Calculated properties

DFT (PBEsol) run on NbVN2 [P3m1], +2% uniaxial strain along [1-100] (remark: doubtful: the average over energy may be far from the value at the Fermi level itself, and can even change the other way) finished: near-Fermi-level density of states (DOS, window half-width ≈ 0.2 eV) = 0.574 states/eV per atom
LAK run on bct Sn [I4/mmm, no. 139], +2.4% isotropic strain within the (110) plane (remark: doubtful) finished: strain energy per atom = 2.657 meV/atom